Computed values

* gas-phase conversion of Pt(CH3)(NH2)(CO)2 to Pt(NH2)2(CO)2 via protonolysis by NH3 with release of CH4: transition-state theory with Eckart tunneling on ωB97M-V//ωB97X-D3(BJ) (remark: this method missed its lab check on rates) log10 rate constant (cm3 molecule-1 s-1, 100 °C, high-P limit) -42.9, log10 rate constant (cm3 molecule-1 s-1, 200 °C, high-P limit) -36.9, log10 rate constant (cm3 molecule-1 s-1, 300 °C, high-P limit) -32.8, log10 rate constant (cm3 molecule-1 s-1, 400 °C, high-P limit) -29.9
* gas-phase conversion of MoO(OH)Cl3 to MoO(OH)2Cl2 via protonolysis by H2O with release of HCl: transition-state theory with Eckart tunneling on ωB97M-V//ωB97X-D3(BJ) (remark: this method missed its lab check on rates) log10 rate constant (cm3 molecule-1 s-1, 100 °C, high-P limit) -14.5, log10 rate constant (cm3 molecule-1 s-1, 200 °C, high-P limit) -14.4, log10 rate constant (cm3 molecule-1 s-1, 300 °C, high-P limit) -14.4, log10 rate constant (cm3 molecule-1 s-1, 400 °C, high-P limit) -14.3
* the gas-phase oxidative addition IrH(PF3)3 + CH3CH2I → IrH(C2H5)I(PF3)3: transition-state theory with Eckart tunneling on PW6B95-D3(BJ)//ωB97X-D3(BJ) (remark: the same calculation in ωB97M-V missed its lab check on rates; may be far slower at low pressure; backside and radical paths weren't searched) log10 rate constant (cm3 molecule-1 s-1, 100 °C, high-P limit) -25.3, log10 rate constant (cm3 molecule-1 s-1, 200 °C, high-P limit) -23.4, log10 rate constant (cm3 molecule-1 s-1, 300 °C, high-P limit) -22.2, log10 rate constant (cm3 molecule-1 s-1, 400 °C, high-P limit) -21.3
* gas-phase reaction MoCp2 + C6H5OH → MoH(OC6H5)Cp2, second reactant: a molecular model of a phenolic hydroxyl; surface modeled: an oxidised carbon mask, or a resist: transition-state theory with Eckart tunneling on PW6B95-D3(BJ)//ωB97X-D3(BJ) (remark: not checked against measurements; needs a change of spin, so may be far slower; another path, which needs no crossing of spins, may set the rate) log10 of the HPL rate coefficient (cm³ molecule⁻¹ s⁻¹) on the singlet PES at 100 °C -20.2, log10 of the HPL rate coefficient (cm³ molecule⁻¹ s⁻¹) on the singlet PES at 200 °C -19.4, log10 of the HPL rate coefficient (cm³ molecule⁻¹ s⁻¹) on the singlet PES at 300 °C -18.9, log10 of the HPL rate coefficient (cm³ molecule⁻¹ s⁻¹) on the singlet PES at 400 °C -18.4
* gas-phase conversion of MoI4 to Mo(CH3O)I3 via protonolysis by CH3OH with release of HI: transition-state theory with Eckart tunneling on ωB97M-V//ωB97X-D3(BJ) (remark: this method missed its lab check on rates) log10 rate constant (cm3 molecule-1 s-1, 100 °C, high-P limit) -17.3, log10 rate constant (cm3 molecule-1 s-1, 200 °C, high-P limit) -16.5, log10 rate constant (cm3 molecule-1 s-1, 300 °C, high-P limit) -16.0, log10 rate constant (cm3 molecule-1 s-1, 400 °C, high-P limit) -15.6
* gas-phase conversion of Ta(NH2)2F3 to Ta(NH2)3F2 via protonolysis by NH3 with release of HF: transition-state theory with Eckart tunneling on PW6B95-D3(BJ)//ωB97X-D3(BJ) (remark: the same calculation in ωB97M-V missed its lab check on rates) log10 rate constant (cm3 molecule-1 s-1, 100 °C, high-P limit) -22.9, log10 rate constant (cm3 molecule-1 s-1, 200 °C, high-P limit) -20.9, log10 rate constant (cm3 molecule-1 s-1, 300 °C, high-P limit) -19.6, log10 rate constant (cm3 molecule-1 s-1, 400 °C, high-P limit) -18.7
* gas-phase ligand-exchange reaction TiH3Cl + SiH4 → TiH4 + SiH3Cl: transition-state theory with Eckart tunneling on ωB97M-V//ωB97X-D3(BJ) (remark: not checked against measurements) log10 rate constant (cm3 molecule-1 s-1, 100 °C, high-P limit) -27.0, log10 rate constant (cm3 molecule-1 s-1, 200 °C, high-P limit) -23.8, log10 rate constant (cm3 molecule-1 s-1, 300 °C, high-P limit) -21.8, log10 rate constant (cm3 molecule-1 s-1, 400 °C, high-P limit) -20.4
* gas-phase oxidative addition of HF at Rh(C2H4)(acac) to form RhH(C2H4)(acac)F, acac: acetylacetonate: transition-state theory with Eckart tunneling on r2SCAN-D4//ωB97X-D3(BJ) (remark: the same calculation in ωB97M-V missed its lab check on rates; may be far slower at low pressure) log10 rate constant (cm3 molecule-1 s-1, 100 °C, high-P limit) -10.0, log10 rate constant (cm3 molecule-1 s-1, 200 °C, high-P limit) -10.6, log10 rate constant (cm3 molecule-1 s-1, 300 °C, high-P limit) -11.0, log10 rate constant (cm3 molecule-1 s-1, 400 °C, high-P limit) -11.3
* gas-phase ligand-exchange reaction TiH(CH3)Cl2 + SiH4 → TiH2(CH3)Cl + SiH3Cl: transition-state theory with Eckart tunneling on ωB97M-V//ωB97X-D3(BJ) (remark: not checked against measurements) log10 rate constant (cm3 molecule-1 s-1, 100 °C, high-P limit) -28.0, log10 rate constant (cm3 molecule-1 s-1, 200 °C, high-P limit) -24.9, log10 rate constant (cm3 molecule-1 s-1, 300 °C, high-P limit) -22.9, log10 rate constant (cm3 molecule-1 s-1, 400 °C, high-P limit) -21.5
* the gas-phase addition MoO2Cl2 + HBr → MoO(OH)BrCl2: transition-state theory with Eckart tunneling on PW6B95-D3(BJ)//ωB97X-D3(BJ) (remark: not checked against measurements; may be far slower at low pressure) log10 rate constant (cm3 molecule-1 s-1, 100 °C, high-P limit) -21.4, log10 rate constant (cm3 molecule-1 s-1, 200 °C, high-P limit) -19.8, log10 rate constant (cm3 molecule-1 s-1, 300 °C, high-P limit) -18.7, log10 rate constant (cm3 molecule-1 s-1, 400 °C, high-P limit) -17.8
* gas-phase reaction Hf(MeCp)2(CH3)2 + SiF(OH)(OSiH3)2 → Hf(OSiF(OSiH3)2)(MeCp)2(CH3) + CH4, second reactant: a molecular model of a silanol beside a fluoride; surface modeled: silica: transition-state theory with Eckart tunneling on r2SCAN-D4//ωB97X-D3(BJ) (remark: not checked against measurements; overstated, as the saddle lies below the reactants) log10 rate constant (cm3 molecule-1 s-1, 100 °C, high-P limit) -18.4, log10 rate constant (cm3 molecule-1 s-1, 200 °C, high-P limit) -18.3, log10 rate constant (cm3 molecule-1 s-1, 300 °C, high-P limit) -18.3, log10 rate constant (cm3 molecule-1 s-1, 400 °C, high-P limit) -18.2
* gas-phase reaction MoO2(acac)2 + cyclo[NHSiH2NHSiH2] → MoO2(NHSiH2NHSiH2OC(CH3)(CHC(O)(CH3)))(acac), second reactant: a molecular model of a silazane ring of two Si; surface modeled: silicon nitride; acac: acetylacetonate: transition-state theory with Eckart tunneling on PW6B95-D3(BJ)//ωB97X-D3(BJ) (ωB97X-V for some structures) (remark: not checked against measurements; another of the model's groups binds in the highest saddle, which may lie too low; a structure keeps a stray imaginary mode; part of the path wasn't followed, so the barrier may be higher) log10 rate constant (cm3 molecule-1 s-1, 100 °C, high-P limit) -19.8, log10 rate constant (cm3 molecule-1 s-1, 200 °C, high-P limit) -19.1, log10 rate constant (cm3 molecule-1 s-1, 300 °C, high-P limit) -18.6, log10 rate constant (cm3 molecule-1 s-1, 400 °C, high-P limit) -18.3
* the gas-phase protolysis Ta(CH3O)5 + HCl → Ta(CH3O)4Cl + CH3OH: transition-state theory with Eckart tunneling on ωB97M-V//ωB97X-D3(BJ) (remark: this method missed its lab check on rates; overstated, as the saddle lies below the reactants) log10 rate constant (cm3 molecule-1 s-1, 100 °C, high-P limit) -10.5, log10 rate constant (cm3 molecule-1 s-1, 200 °C, high-P limit) -11.1, log10 rate constant (cm3 molecule-1 s-1, 300 °C, high-P limit) -11.6, log10 rate constant (cm3 molecule-1 s-1, 400 °C, high-P limit) -11.9
* gas-phase conversion of BClI2 to BI3 via protonolysis by HI with release of HCl: transition-state theory with Eckart tunneling on PW6B95-D3(BJ)//ωB97X-D3(BJ) (remark: the same calculation in ωB97M-V missed its lab check on rates) log10 rate constant (cm3 molecule-1 s-1, 100 °C, high-P limit) -27.2, log10 rate constant (cm3 molecule-1 s-1, 200 °C, high-P limit) -24.3, log10 rate constant (cm3 molecule-1 s-1, 300 °C, high-P limit) -22.4, log10 rate constant (cm3 molecule-1 s-1, 400 °C, high-P limit) -21.0
* gas-phase protolysis Ru(CH3)Cp(CO)2 + CH3OH → Ru(CH3O)Cp(CO)2 + CH4: transition-state theory with Eckart tunneling on ωB97M-V//ωB97X-D3(BJ) (remark: this method missed its lab check on rates) log10 rate constant (cm3 molecule-1 s-1, 100 °C, high-P limit) -35.9, log10 rate constant (cm3 molecule-1 s-1, 200 °C, high-P limit) -31.6, log10 rate constant (cm3 molecule-1 s-1, 300 °C, high-P limit) -28.6, log10 rate constant (cm3 molecule-1 s-1, 400 °C, high-P limit) -26.5
* gas-phase protolysis Ti(NH2)2CpCl + NH3 → Ti(NH2)3Cp + HCl: transition-state theory with Eckart tunneling on PBE0-D3(BJ)//ωB97X-D3(BJ) (remark: the same calculation in ωB97M-V missed its lab check on rates; a lower saddle may exist) log10 rate constant (cm3 molecule-1 s-1, 100 °C, high-P limit) -26.6, log10 rate constant (cm3 molecule-1 s-1, 200 °C, high-P limit) -23.6, log10 rate constant (cm3 molecule-1 s-1, 300 °C, high-P limit) -21.6, log10 rate constant (cm3 molecule-1 s-1, 400 °C, high-P limit) -20.2
* gas-phase protolysis MnCp2 + HCOOH → Mn(HCOO)Cp + CpH: transition-state theory with Eckart tunneling on ωB97M-V//ωB97X-D3(BJ) (remark: this method missed its lab check on rates; a ground state's spin is unsure) log10 rate constant (cm3 molecule-1 s-1, 100 °C, high-P limit) -14.6, log10 rate constant (cm3 molecule-1 s-1, 200 °C, high-P limit) -14.6, log10 rate constant (cm3 molecule-1 s-1, 300 °C, high-P limit) -14.5, log10 rate constant (cm3 molecule-1 s-1, 400 °C, high-P limit) -14.5
* gas-phase conversion of MoF6 to Mo(PH2)F5 via protonolysis by PH3 with release of HF: transition-state theory with Eckart tunneling on r2SCAN-D4//ωB97X-D3(BJ) (remark: the same calculation in ωB97M-V missed its lab check on rates) log10 rate constant (cm3 molecule-1 s-1, 100 °C, high-P limit) -30.4, log10 rate constant (cm3 molecule-1 s-1, 200 °C, high-P limit) -26.7, log10 rate constant (cm3 molecule-1 s-1, 300 °C, high-P limit) -24.3, log10 rate constant (cm3 molecule-1 s-1, 400 °C, high-P limit) -22.5
* the gas-phase silylation Sc(acac)3 + SiH4 → Sc(SiH3)(acac)2 + Hacac, Hacac: acetylacetone (enol), acac: acetylacetonate: transition-state theory with Eckart tunneling on ωB97M-V//ωB97X-D3(BJ) (remark: not checked against measurements) log10 rate constant (cm3 molecule-1 s-1, 100 °C, high-P limit) -43.5, log10 rate constant (cm3 molecule-1 s-1, 200 °C, high-P limit) -37.2, log10 rate constant (cm3 molecule-1 s-1, 300 °C, high-P limit) -33.1, log10 rate constant (cm3 molecule-1 s-1, 400 °C, high-P limit) -30.1
* silylation channel of the gas-phase Ti(CH3)Cl3 + SiH2Cl2 reaction leading to Ti(SiHCl2)(CH3)Cl2 + HCl: transition-state theory with Eckart tunneling on r2SCAN-D4//ωB97X-D3(BJ) (remark: not checked against measurements) log10 rate constant (cm3 molecule-1 s-1, 100 °C, high-P limit) -40.4, log10 rate constant (cm3 molecule-1 s-1, 200 °C, high-P limit) -35.0, log10 rate constant (cm3 molecule-1 s-1, 300 °C, high-P limit) -31.5, log10 rate constant (cm3 molecule-1 s-1, 400 °C, high-P limit) -29.0
* gas-phase conversion of WBr5 to W(OOH)Br4 via protonolysis by H2O2 with release of HBr: transition-state theory with Eckart tunneling on ωB97M-V//ωB97X-D3(BJ) (remark: this method missed its lab check on rates; strong spin-orbit coupling is left out) log10 rate constant (cm3 molecule-1 s-1, 100 °C, high-P limit) -17.4, log10 rate constant (cm3 molecule-1 s-1, 200 °C, high-P limit) -16.8, log10 rate constant (cm3 molecule-1 s-1, 300 °C, high-P limit) -16.4, log10 rate constant (cm3 molecule-1 s-1, 400 °C, high-P limit) -16.1
* the gas-phase protolysis Ta((CH3)3CN)(N(CH3)2)3 + (CH3)2NNH2 → Ta(CH3N(CH3)NH)((CH3)3CN)(N(CH3)2)2 + HN(CH3)2: transition-state theory with Eckart tunneling on ωB97M-V//ωB97X-D3(BJ) (remark: this method missed its lab check on rates) log10 rate constant (cm3 molecule-1 s-1, 100 °C, high-P limit) -18.9, log10 rate constant (cm3 molecule-1 s-1, 200 °C, high-P limit) -18.5, log10 rate constant (cm3 molecule-1 s-1, 300 °C, high-P limit) -18.2, log10 rate constant (cm3 molecule-1 s-1, 400 °C, high-P limit) -17.9
* gas-phase conversion of In(CH3)2F to In(CH3)F2 via protonolysis by HF with release of CH4: transition-state theory with Eckart tunneling on r2SCAN-D4//ωB97X-D3(BJ) (remark: the same calculation in ωB97M-V missed its lab check on rates) log10 rate constant (cm3 molecule-1 s-1, 100 °C, high-P limit) -14.6, log10 rate constant (cm3 molecule-1 s-1, 200 °C, high-P limit) -14.2, log10 rate constant (cm3 molecule-1 s-1, 300 °C, high-P limit) -13.9, log10 rate constant (cm3 molecule-1 s-1, 400 °C, high-P limit) -13.7
* gas-phase conversion of Ta(CH3)3Cl2 to Ta(HCOO)(CH3)3Cl via protonolysis by HCOOH with release of HCl: transition-state theory with Eckart tunneling on CCSD(T)//ωB97X-D3(BJ) (remark: the same calculation in ωB97M-V missed its lab check on rates; its basis overbinds saddles with such heavy atoms, so the barrier is probably too low) log10 rate constant (cm3 molecule-1 s-1, 100 °C, high-P limit) -15.7, log10 rate constant (cm3 molecule-1 s-1, 200 °C, high-P limit) -15.5, log10 rate constant (cm3 molecule-1 s-1, 300 °C, high-P limit) -15.4, log10 rate constant (cm3 molecule-1 s-1, 400 °C, high-P limit) -15.2
* gas-phase conversion of MoO(OH)3Cl to MoO(OH)4 via protonolysis by H2O with release of HCl: transition-state theory with Eckart tunneling on PBE0-D3(BJ)//ωB97X-D3(BJ) (remark: the same calculation in ωB97M-V missed its lab check on rates) log10 rate constant (cm3 molecule-1 s-1, 100 °C, high-P limit) -15.2, log10 rate constant (cm3 molecule-1 s-1, 200 °C, high-P limit) -14.7, log10 rate constant (cm3 molecule-1 s-1, 300 °C, high-P limit) -14.5, log10 rate constant (cm3 molecule-1 s-1, 400 °C, high-P limit) -14.4
* the gas-phase protolysis Ti(CH3)2Cp2 + N2H4 → Ti(NH2NH)(CH3)2Cp + CpH: transition-state theory with Eckart tunneling on r2SCAN-D4//ωB97X-D3(BJ) (remark: the same calculation in ωB97M-V missed its lab check on rates) log10 rate constant (cm3 molecule-1 s-1, 100 °C, high-P limit) -21.7, log10 rate constant (cm3 molecule-1 s-1, 200 °C, high-P limit) -20.2, log10 rate constant (cm3 molecule-1 s-1, 300 °C, high-P limit) -19.1, log10 rate constant (cm3 molecule-1 s-1, 400 °C, high-P limit) -18.3
* gas-phase ligand-exchange reaction SiH2(CH3)2 + AlH3 → SiH3CH3 + AlH2(CH3): transition-state theory with Eckart tunneling on ωB97M-V//ωB97X-D3(BJ) (remark: not checked against measurements) log10 rate constant (cm3 molecule-1 s-1, 100 °C, high-P limit) -25.9, log10 rate constant (cm3 molecule-1 s-1, 200 °C, high-P limit) -23.3, log10 rate constant (cm3 molecule-1 s-1, 300 °C, high-P limit) -21.5, log10 rate constant (cm3 molecule-1 s-1, 400 °C, high-P limit) -20.3
* gas-phase abstraction Ni(Me-amd)2 + H → Ni(CH3NC(CH3)NCH2)(Me-amd) + H2, Me-amd: N,N'-dimethylacetamidinate: transition-state theory with Eckart tunneling on r2SCAN-D4//ωB97X-D3(BJ) (remark: not checked against measurements; spin-contaminated) log10 rate constant (cm3 molecule-1 s-1, 100 °C, high-P limit) -8.7, log10 rate constant (cm3 molecule-1 s-1, 200 °C, high-P limit) -8.6, log10 rate constant (cm3 molecule-1 s-1, 300 °C, high-P limit) -8.6, log10 rate constant (cm3 molecule-1 s-1, 400 °C, high-P limit) -8.5
* gas-phase ligand exchange Rh(hfac)(CO)2 + AlCl3 → RhCl(CO)2 + Al(hfac)Cl2, hfac: hexafluoroacetylacetonate: transition-state theory with Eckart tunneling on PBE0-D3(BJ)//ωB97X-D3(BJ) (remark: not checked against measurements; in ωB97M-V at 300 °C it's limited by collisions, so only an upper bound; overstated, as the saddle lies below the reactants; the pair may be trapped as a complex) log10 rate constant (cm3 molecule-1 s-1, 100 °C, high-P limit) -9.7, log10 rate constant (cm3 molecule-1 s-1, 200 °C, high-P limit) -9.6, log10 rate constant (cm3 molecule-1 s-1, 300 °C, high-P limit) -9.9, log10 rate constant (cm3 molecule-1 s-1, 400 °C, high-P limit) -10.6
* the gas-phase silylation CuI + SiHCl3 → Cu(SiCl3) + HI: transition-state theory with Eckart tunneling on r2SCAN-D4//ωB97X-D3(BJ) (remark: not checked against measurements) log10 rate constant (cm3 molecule-1 s-1, 100 °C, high-P limit) -21.1, log10 rate constant (cm3 molecule-1 s-1, 200 °C, high-P limit) -18.7, log10 rate constant (cm3 molecule-1 s-1, 300 °C, high-P limit) -17.1, log10 rate constant (cm3 molecule-1 s-1, 400 °C, high-P limit) -16.0
* gas-phase abstraction Ru(dmbd)(CO)3 + O → Ru(CH3C(CH2)C(CH2)CH2)(CO)3 + OH, dmbd: 2,3-dimethylbutadiene: transition-state theory with Eckart tunneling on PW6B95-D3(BJ)//ωB97X-D3(BJ) (remark: not checked against measurements; in ωB97M-V at 300 °C it's limited by collisions, so only an upper bound; overstated, as the saddle lies below the reactants; the pair may be trapped as a complex) log10 rate constant (cm3 molecule-1 s-1, 100 °C, high-P limit) -9.2, log10 rate constant (cm3 molecule-1 s-1, 200 °C, high-P limit) -9.2, log10 rate constant (cm3 molecule-1 s-1, 300 °C, high-P limit) -9.2, log10 rate constant (cm3 molecule-1 s-1, 400 °C, high-P limit) -9.1
* the gas-phase ligand exchange Ni(acac)2 + Al(CH3)3 → Ni(acac)(CH3) + Al(acac)(CH3)2, acac: acetylacetonate: transition-state theory with Eckart tunneling on r2SCAN-D4//ωB97X-D3(BJ) (remark: not checked against measurements; a ground state's spin is unsure; overstated, as the saddle lies below the reactants) log10 rate constant (cm3 molecule-1 s-1, 100 °C, high-P limit) -10.3, log10 rate constant (cm3 molecule-1 s-1, 200 °C, high-P limit) -11.6, log10 rate constant (cm3 molecule-1 s-1, 300 °C, high-P limit) -12.4, log10 rate constant (cm3 molecule-1 s-1, 400 °C, high-P limit) -13.0